We ran B2GP-PLYP-D3(BJ)//ωB97X-D3(BJ) on the gas-phase bond fission of RuI3 yielding RuI2 + I (remark: not checked against measurements) and found that its D_0 is 1.84 eV.

When the gas-phase dissociative ionization e⁻ + SiEt2 → SiEt⁺ + C2H5 + 2 e⁻ is calculated with ωB97M-V//ωB97X-D3(BJ) (remark: not checked against measurements), the 0 K thermochemical threshold energy is 9.60 eV.

We ran r2SCAN+rVV10 on the reaction Si-O + H2O → Si-OH + H-O of one molecule with one Si-O bond in amorphous phase of Al2SiO5 (one reaction site chosen for a low transition state: 1.61 Å bond, attacked Si 4-fold coordinated by O, leaving O linked to 1 Si and 1 Al at 122° from the bond) (remark: barely checked against measurements; a learned potential made the glass; other bonds change too; probably about 0.2 eV too low, to judge by coupled cluster on molecules; the search is unsure in glasses with a metal; the attacked bond doesn't fully break) and found that its reaction barrier measured from the free molecule and the empty glass is -0.44 eV.

We ran ωB97M-V without VV10//ωB97X-D3(BJ) on gaseous hfac (name: the neutral radical of the hexafluoroacetylacetonato ligand) (remark: not checked against measurements) and found that its average static electronic dipole polarizability is 10.8 Å³.